Calculated properties

r2SCAN+D4 run on N1 P1 S1(012) surface in No. 19 finished: surface energy σ = 0.8 J/m^2
r2SCAN+rVV10 run on Cs5RbIn2Bi2As2 in C2/m, (20-3) surface finished: surface energy σ = 0.3 J/m^2
r2SCAN run on PbTiO3 (lead titanate) in No. 91, (101) slab finished: surface energy σ = 0.8 J/m^2
r2SCAN run on La4 Ni1 Os7(0001) surface in No. 166, NSP calculation finished: surface energy σ = 1.2 J/m^2
PBEsol run on Os1 Ru3 Si4(321) surface in No. 229 finished: surface energy σ = 2.3 J/m^2
r2SCAN run on Be1 Li1 O4 Ta1(121) surface in No. 62 finished: surface energy σ = 1.0 J/m^2
r2SCAN run on rutile PtO2 in P42/mnm, (221) surface finished: surface energy σ = 1.7 J/m^2
r2SCAN+U run on La7 Mo7 O30(11-20) surface in No. 148 finished: surface energy σ = 0.5 J/m^2
r2SCAN+rVV10 run on Bi1 Li1 Te2(100) surface in No. 43 finished: surface energy σ = 0.3 J/m^2